Within r²SCAN+rVV10, orthorhombic P (Cmce, No. 64) (orthorhombic black phosphorus, a < c < b setting, relaxed (010)[101] shear) is found to have a strain normal to the plane (at 1.4% shear strain) of 0.0 %, a strain normal to the plane (at 3.5% shear strain) of 0.0 %, a strain normal to the plane (at 7% shear strain) of 0.2 %, a strain normal to the plane (at 10.5% shear strain) of 0.6 %, a strain normal to the plane (at 12.2% shear strain) of 0.8 % and a strain normal to the plane (at 14% shear strain) of 1.1 %.
Within HSE06-D3(BJ)//r²SCAN+rVV10, the reaction CH3(g) + H* → CH4(g) (abstraction by a radical) at a surface N atom on H-covered AlN(000-1) surface (3/4-monolayer H on the top-layer atoms, 1.00 nm² in-plane cell) (remark: r2SCAN+rVV10 missed its lab check on barriers) is found to have an activation barrier (from the adsorbed state) of 0.53 eV, a transition-state energy (relative to the separated reactants) of 0.28 eV and a reverse barrier (from the adsorbed products) of 0.40 eV.